B2GP-PLYP-D3(BJ)//ωB97X-D3(BJ) predicts that the gas-phase dissociation nPrCHO → CH2CHO + C2H5 (parent molecule: butanal) (remark: not checked against measurements) has a 0 K bond dissociation energy of 3.41 eV.
B2GP-PLYP-D3(BJ)//ωB97X-D3(BJ) predicts that the gas-phase dissociation SnMe3Ph → SnMe2Ph + CH3 (remark: not checked against measurements) has a 0 K bond dissociation energy of 2.90 eV.
r2SCAN-D4//ωB97X-D3(BJ) gives the gas-phase dissociation MoOCl(OEt) → MoO(OEt) + Cl (remark: not checked against measurements) a 0 K bond dissociation energy of 4.37 eV.
B2GP-PLYP-D3(BJ)//ωB97X-D3(BJ) gives the gas-phase dissociation Hf(NMe2)(OH)3 → Hf(NMe2)(OH)2 + OH (remark: not checked against measurements) a 0 K bond dissociation energy of 5.65 eV.
r2SCAN-D4//ωB97X-D3(BJ) gives the gas-phase dissociation TeHEt → TeEt + H (remark: not checked against measurements) a 0 K bond dissociation energy of 2.67 eV.
B2GP-PLYP-D3(BJ)//ωB97X-D3(BJ) gives the gas-phase dissociation AlCl2(OSiMe3) → AlCl2 + OSiMe3 (remark: not checked against measurements) a 0 K bond dissociation energy of 5.78 eV.
B2GP-PLYP-D3(BJ)//ωB97X-D3(BJ) gives the gas-phase dissociation GeH2(SMe2) → GeH2 + Me2S (remark: not checked against measurements) a 0 K bond dissociation energy of 1.03 eV.
PBE0-D3(BJ)//ωB97X-D3(BJ) gives the gas-phase dissociation Si(iPr)F2 → SiF2 + iPr (remark: not checked against measurements) a 0 K bond dissociation energy of 1.58 eV.
r2SCAN-D4//ωB97X-D3(BJ) predicts that the gas-phase dissociation SiH2Ph → SiH2 + Ph (remark: not checked against measurements) has a 0 K bond dissociation energy of 3.40 eV.
r2SCAN-D4//ωB97X-D3(BJ) predicts that the gas-phase dissociation BiF3 → BiF2 + F (remark: not checked against measurements) has a 0 K bond dissociation energy of 4.45 eV.
B2GP-PLYP-D3(BJ)//ωB97X-D3(BJ) gives the gas-phase dissociation NHiPr → iPr + NH (parent molecule: isopropylaminyl radical) (remark: not checked against measurements) a 0 K bond dissociation energy of 3.22 eV.
CCSD(T)//ωB97X-D3(BJ) gives the reaction CdCl(g) → Cd(g) + Cl(g) (remark: not checked against measurements) a 0 K bond dissociation energy of 1.80 eV.
ωB97M-V//ωB97X-D3(BJ) predicts that the gas-phase dissociation PtMe → Pt + CH3 (remark: not checked against measurements; a ground state's spin is unsure) has a 0 K bond dissociation energy of 2.94 eV.
r2SCAN-D4//ωB97X-D3(BJ) gives the gas-phase dissociation Ge(SiMe3)Cl3 → Ge(SiMe3)Cl2 + Cl (remark: not checked against measurements) a 0 K bond dissociation energy of 3.85 eV.
B2GP-PLYP-D3(BJ)//ωB97X-D3(BJ) gives the gas-phase dissociation EtCHO → CH3CH2CO + H (parent molecule: propanal) (remark: not checked against measurements) a 0 K bond dissociation energy of 3.68 eV.
B2GP-PLYP-D3(BJ)//ωB97X-D3(BJ) predicts that the dissociation of CF$_{3}$CH$_{2}$CF$_{3}$ into CF$_{3}$CHCF$_{3}$ and H in the gas phase (parent molecule: 1,1,1,3,3,3-hexafluoropropane) (remark: not checked against measurements) has a 0 K bond dissociation energy of 4.40 eV.
PBE0-D3(BJ)//ωB97X-D3(BJ) predicts that the gas-phase dissociation SiH2(OEt) → SiH2 + OEt (remark: not checked against measurements; a structure keeps a stray imaginary mode) has a 0 K bond dissociation energy of 3.70 eV.
B2GP-PLYP-D3(BJ)//ωB97X-D3(BJ) gives cleavage of the GeCl$_{3}$–OCH$_{2}$CF$_{3}$ bond in gas-phase GeCl$_{3}$(OCH$_{2}$CF$_{3}$) (remark: not checked against measurements) a 0 K bond dissociation energy of 3.73 eV.
r2SCAN-D4//ωB97X-D3(BJ) gives the dissociation of ReI$_{2}$ into ReI and I in the gas phase (remark: not checked against measurements; a ground state's spin is unsure) a 0 K bond dissociation energy of 3.47 eV.
r2SCAN-D4//ωB97X-D3(BJ) gives the gas-phase dissociation BH3(SMe2) → BH3 + Me2S (remark: not checked against measurements) a 0 K bond dissociation energy of 1.22 eV.
B2GP-PLYP-D3(BJ)//ωB97X-D3(BJ) gives the dissociation of ZrFCl$_{3}$ into ZrCl$_{3}$ and F in the gas phase (remark: not checked against measurements) a 0 K bond dissociation energy of 6.50 eV.
B2GP-PLYP-D3(BJ)//ωB97X-D3(BJ) predicts that the gas-phase dissociation SiMe2(OEt) → SiMe(OEt) + CH3 (remark: not checked against measurements) has a 0 K bond dissociation energy of 2.18 eV.
PBE0-D3(BJ)//ωB97X-D3(BJ) predicts that the dissociation of SiOF$_{2}$ into SiF$_{2}$ and O in the gas phase (remark: not checked against measurements) has a 0 K bond dissociation energy of 5.11 eV.
B2GP-PLYP-D3(BJ)//ωB97X-D3(BJ) predicts that the dissociation of CFCl into CF and Cl in the gas phase (remark: not checked against measurements) has a 0 K bond dissociation energy of 3.28 eV.
r2SCAN-D4//ωB97X-D3(BJ) predicts that cleavage of the SbO(OH)–OH bond in gas-phase SbO(OH)$_{2}$ (remark: not checked against measurements) has a 0 K bond dissociation energy of 1.91 eV.
CCSD(T)//ωB97X-D3(BJ) predicts that the gas-phase dissociation iPr → C3H6 + H (parent molecule: isopropyl radical) (remark: not checked against measurements) has a 0 K bond dissociation energy of 1.50 eV.
ωB97M-V//ωB97X-D3(BJ) predicts that the gas-phase dissociation ZnMe(OSiMe3) → ZnMe + OSiMe3 (remark: not checked against measurements) has a 0 K bond dissociation energy of 4.60 eV.
B2GP-PLYP-D3(BJ)//ωB97X-D3(BJ) predicts that the gas-phase dissociation TiEt → Ti + C2H5 (remark: not checked against measurements; a ground state's spin is unsure) has a 0 K bond dissociation energy of 1.74 eV.
B2GP-PLYP-D3(BJ)//ωB97X-D3(BJ) predicts that the gas-phase dissociation SiFBr → SiBr + F (remark: not checked against measurements) has a 0 K bond dissociation energy of 6.20 eV.
r2SCAN-D4//ωB97X-D3(BJ) predicts that the IrCl3 + F channel of gas-phase IrFCl3 dissociation (remark: not checked against measurements) has a 0 K bond dissociation energy of 3.58 eV.
B2GP-PLYP-D3(BJ)//ωB97X-D3(BJ) predicts that the gas-phase dissociation ZnEt(OMe) → Zn(OMe) + C2H5 (remark: not checked against measurements) has a 0 K bond dissociation energy of 2.89 eV.
CCSD(T)//ωB97X-D3(BJ) gives the dissociation of ZrOI into ZrI and O in the gas phase (remark: not checked against measurements; some of this molecule's thresholds have a large triples correction; a ground state's spin is unsure) a 0 K bond dissociation energy of 8.07 eV.